Calculated properties

Nb1 Ru1 Ta2 (P4/mmm, no. 123) by r²SCAN => V/N 16.6 Å³ per atom
Ca1 Cu1 Sb1 (P63/mmc, no. 194) by HSE06 => min. optical phonon freq. at Γ (imag. as negative) 56.06 cm-1
Ba2 Mn2 O8 Sr1 (R-3m, no. 166) by PBEsol (remark: without LO-TO splitting) => highest optical phonon frequency at Γ 860 cm-1
Au1 Mg1 Pt1 Rh1 (Pmmm, no. 47) by PET-MAD-S 1.6 (machine-learned potential) (remark: without LO-TO splitting) => highest optical phonon frequency at Γ 274 cm-1
Cd2 Mg1 Se1 Te3 Zn1 (Cm, no. 8) by PBEsol (remark: doubtful) => ε(0) 10.8
Ag1 Cd1 Cs1 Te2 (I-4m2, no. 119) by BLYP (remark: doubtful: it includes the strain energy of another functional's geometry) => enthalpy of formation -0.61 eV atom⁻¹
SiSe2 (I-42d) by r²SCAN => density ρ 3.897 g/cm^3, mean nearest-neighbor separation 2.289 angstrom, unit cell dimension a 5.886 angstrom, length of lattice vector c 9.152 angstrom, average distance from the Se site to its 2 nearest neighbors 2.289 angstrom; vs experimental value: SiSe2 (phase not stated): density = 3.665 g/cm³
Ge1 Si1 W1 (P3212, no. 153) by LAK => enthalpy of formation 0.13 eV atom⁻¹
Cd5 Hg3 S5 Se3 (P3m1, no. 156) by PET-MAD-S 1.6 (machine-learned potential) => min. optical phonon freq. at Γ (imag. as negative) 14.38 cm-1
dimolybdenum nitride (P-31m, no. 162), using the V2N cell parameters by r²SCAN => mean nearest-neighbor separation 1.963 angstrom, average distance from the Mo site to its 3 nearest neighbors 1.982 angstrom
C3 Ti1 W2 (I4/mmm, no. 139) by PBEsol => min. optical phonon freq. at Γ (imag. as negative) 101.9 cm-1
InB4N3As2 (R3m) by vdW-DF2 => DOS within ~0.2 eV of EF 0.071 states/eV per atom
Pt3 S2 Sn2 (R-3m, no. 166) by PBEsol => min. optical phonon freq. at Γ (imag. as negative) -34.45 cm-1
Al1 Pd4 Zn3 (I4/mmm, no. 139) by PBEsol => min. optical phonon freq. at Γ (imag. as negative) 85.94 cm-1
Ag2InGaSe2Te2 (C2) by HSE06 => min. optical phonon freq. at Γ (imag. as negative) 27.35 cm-1
Ga1 Ir2 La1 Ti1 (I-4m2, no. 119) by r²SCAN+SOC => V/N 19.3 Å³ per atom